First-principles data

According to r²SCAN+rVV10, the 119Sn Mössbauer spectrum of SnSb6Te10 (space group R-3m) has an isomer shift against CaSnO3 or SnO2 (Sn) of 3.43 mm/s, a quadrupole splitting (Sn) of -0.03 mm/s, a field gradient Vzz (Sn) of 0.34 ×10²¹ V/m² and a field gradient's asymmetry (Sn) of 0.00.
According to r²SCAN, recoil-free γ-ray resonance absorption by tin-119 in Ga3Rh4Sn (space group I4/mmm, tetragonal) has an isomer shift against CaSnO3 or SnO2 (Sn) of 1.34 mm/s, a quadrupole splitting (Sn) of 0.75 mm/s, a field gradient Vzz (Sn) of -9.00 ×10²¹ V/m² and a field gradient's asymmetry (Sn) of 0.00.
At the r²SCAN+rVV10 level, recoil-free γ-ray resonance absorption by tin-119 in BeRb2SnTe4 (space group Fddd, orthorhombic) shows an isomer shift against CaSnO3 or SnO2 (Sn) of 1.73 mm/s, a quadrupole splitting (Sn) of 0.06 mm/s, a field gradient Vzz (Sn) of -0.68 ×10²¹ V/m² and a field gradient's asymmetry (Sn) of 0.63.
According to r²SCAN, the 119Sn Mössbauer spectrum of Na2PuSnCl8 (space group P2/m) has an isomer shift against CaSnO3 or SnO2 (Sn) of 2.83 mm/s, a quadrupole splitting (Sn) of 0.75 mm/s, a field gradient Vzz (Sn) of -8.78 ×10²¹ V/m² and a field gradient's asymmetry (Sn) of 0.39.
At the r²SCAN level, recoil-free γ-ray resonance absorption by tin-119 in Ca2SnZn2 (space group Cmmm, orthorhombic) shows an isomer shift against CaSnO3 or SnO2 (Sn) of 1.97 mm/s, a quadrupole splitting (Sn) of 1.65 mm/s, a field gradient Vzz (Sn) of -18.0 ×10²¹ V/m² and a field gradient's asymmetry (Sn) of 0.81.
At the r²SCAN level, recoil-free γ-ray resonance absorption by tin-119 in CoSc2Sn2 (space group Ibam, orthorhombic) shows an isomer shift against CaSnO3 or SnO2 (Sn) of 1.82 mm/s, a quadrupole splitting (Sn) of 1.09 mm/s, a field gradient Vzz (Sn) of -12.5 ×10²¹ V/m² and a field gradient's asymmetry (Sn) of 0.58.
At the r²SCAN+rVV10 level, recoil-free γ-ray resonance absorption by tin-119 in C10H8N2O2S2Sn (space group P-1, triclinic) shows an isomer shift against CaSnO3 or SnO2 (Sn) of 3.08 mm/s, a quadrupole splitting (Sn) of 2.10 mm/s, a field gradient Vzz (Sn) of -24.3 ×10²¹ V/m² and a field gradient's asymmetry (Sn) of 0.51.
At the r²SCAN+rVV10 level, recoil-free γ-ray resonance absorption by tin-119 in CsRbSe3Sn (space group C2/m, monoclinic) shows an isomer shift against CaSnO3 or SnO2 (Sn) of 1.50 mm/s, a quadrupole splitting (Sn) of 1.18 mm/s, a field gradient Vzz (Sn) of -12.9 ×10²¹ V/m² and a field gradient's asymmetry (Sn) of 0.82.
At the r²SCAN level, the 119Sn Mössbauer spectrum of BaSnB12 (space group Fm-3m) shows an isomer shift against CaSnO3 or SnO2 (Sn) of 4.33 mm/s and a quadrupole splitting (Sn) of 0.00 mm/s.
At the r²SCAN+rVV10 level, recoil-free γ-ray resonance absorption by tin-119 in MnSe6Sn2Tl3 (space group C2/m, monoclinic) shows an isomer shift against CaSnO3 or SnO2 (Sn) of 2.12 mm/s, a quadrupole splitting (Sn) of -0.10 mm/s, a field gradient Vzz (Sn) of 1.22 ×10²¹ V/m² and a field gradient's asymmetry (Sn) of 0.15.
According to r²SCAN, recoil-free γ-ray resonance absorption by tin-119 in AuSnSr4 (space group C2/c, monoclinic) has an isomer shift against CaSnO3 or SnO2 (Sn) of 1.94 mm/s, a quadrupole splitting (Sn) of -0.71 mm/s, a field gradient Vzz (Sn) of 8.60 ×10²¹ V/m² and a field gradient's asymmetry (Sn) of 0.02.
According to r²SCAN+rVV10, recoil-free γ-ray resonance absorption by tin-119 in As2BiSn (space group R-3m, rhombohedral) has an isomer shift against CaSnO3 or SnO2 (Sn) of 2.49 mm/s, a quadrupole splitting (Sn) of -0.06 mm/s, a field gradient Vzz (Sn) of 0.78 ×10²¹ V/m² and a field gradient's asymmetry (Sn) of 0.00.
At the r²SCAN level, recoil-free γ-ray resonance absorption by tin-119 in Ag4SnZn2 (space group I4/mmm, tetragonal) shows an isomer shift against CaSnO3 or SnO2 (Sn) of 2.82 mm/s, a quadrupole splitting (Sn) of -0.24 mm/s, a field gradient Vzz (Sn) of 2.91 ×10²¹ V/m² and a field gradient's asymmetry (Sn) of 0.00.
At the r²SCAN level, recoil-free γ-ray resonance absorption by tin-119 in CHfNbSn (space group P63mc, hexagonal) shows an isomer shift against CaSnO3 or SnO2 (Sn) of 1.97 mm/s, a quadrupole splitting (Sn) of 2.19 mm/s, a field gradient Vzz (Sn) of -26.4 ×10²¹ V/m² and a field gradient's asymmetry (Sn) of 0.00.
According to r²SCAN, recoil-free γ-ray resonance absorption by tin-119 in strontium stannate (space group Imma, orthorhombic) has an isomer shift against CaSnO3 or SnO2 (Sn) of 0.02 mm/s, a quadrupole splitting (Sn) of -0.08 mm/s, a field gradient Vzz (Sn) of 0.92 ×10²¹ V/m² and a field gradient's asymmetry (Sn) of 0.67.
According to r²SCAN+rVV10, recoil-free γ-ray resonance absorption by tin-119 in Cs2Sb2Sn (space group Ibam, orthorhombic) has an isomer shift against CaSnO3 or SnO2 (Sn) of 1.89 mm/s, a quadrupole splitting (Sn) of -0.04 mm/s, a field gradient Vzz (Sn) of 0.53 ×10²¹ V/m² and a field gradient's asymmetry (Sn) of 0.09.
At the r²SCAN level, recoil-free γ-ray resonance absorption by tin-119 in Rh4SnY5 (space group P4/mmm, tetragonal) shows an isomer shift against CaSnO3 or SnO2 (Sn) of 2.07 mm/s, a quadrupole splitting (Sn) of 1.62 mm/s, a field gradient Vzz (Sn) of -19.6 ×10²¹ V/m² and a field gradient's asymmetry (Sn) of 0.00.
According to r²SCAN, recoil-free γ-ray resonance absorption by tin-119 in Ge3SnSr2 (space group Pnma, orthorhombic) has an isomer shift against CaSnO3 or SnO2 (Sn) of 2.14 mm/s, a quadrupole splitting (Sn) of 0.26 mm/s, a field gradient Vzz (Sn) of -2.75 ×10²¹ V/m² and a field gradient's asymmetry (Sn) of 0.91.
At the r²SCAN+rVV10 level, recoil-free γ-ray resonance absorption by tin-119 in SnSrTe3 (space group Pnma, orthorhombic) shows an isomer shift against CaSnO3 or SnO2 (Sn) of 2.33 mm/s, a quadrupole splitting (Sn) of 0.05 mm/s, a field gradient Vzz (Sn) of 0.51 ×10²¹ V/m² and a field gradient's asymmetry (Sn) of 0.98.
At the r²SCAN level, recoil-free γ-ray resonance absorption by tin-119 in InNi8Sn2 (space group Immm, orthorhombic) shows an isomer shift against CaSnO3 or SnO2 (Sn) of 1.51 mm/s, a quadrupole splitting (Sn) of 0.74 mm/s, a field gradient Vzz (Sn) of -8.87 ×10²¹ V/m² and a field gradient's asymmetry (Sn) of 0.18.
According to r²SCAN, recoil-free γ-ray resonance absorption by tin-119 in CoIn2Sn (space group Cmcm, orthorhombic) has an isomer shift against CaSnO3 or SnO2 (Sn) of 2.14 mm/s, a quadrupole splitting (Sn) of -2.79 mm/s, a field gradient Vzz (Sn) of 29.5 ×10²¹ V/m² and a field gradient's asymmetry (Sn) of 0.95.
According to r²SCAN, recoil-free γ-ray resonance absorption by tin-119 in Ga3RuSn2Y3 (space group P-62m, hexagonal) has an isomer shift against CaSnO3 or SnO2 (Sn) of 1.84 mm/s, a quadrupole splitting (Sn) of 1.26 mm/s, a field gradient Vzz (Sn) of -15.2 ×10²¹ V/m² and a field gradient's asymmetry (Sn) of 0.00.
According to r²SCAN+rVV10, recoil-free γ-ray resonance absorption by tin-119 in Ag2HgS4Sn (space group Pmn21, orthorhombic) has an isomer shift against CaSnO3 or SnO2 (Sn) of 1.42 mm/s, a quadrupole splitting (Sn) of -0.11 mm/s, a field gradient Vzz (Sn) of 1.24 ×10²¹ V/m² and a field gradient's asymmetry (Sn) of 0.43.
According to r²SCAN+rVV10, recoil-free γ-ray resonance absorption by tin-119 in C16H16Cl2O2Sn (space group Cc, monoclinic) has an isomer shift against CaSnO3 or SnO2 (Sn) of 1.43 mm/s, a quadrupole splitting (Sn) of -4.23 mm/s, a field gradient Vzz (Sn) of 50.9 ×10²¹ V/m² and a field gradient's asymmetry (Sn) of 0.12.